{"formula": "CuMg2V2O8", "sg": "P21/c", "xc": "r2SCAN+U", "calculated electronic band gap [eV]": 2.13}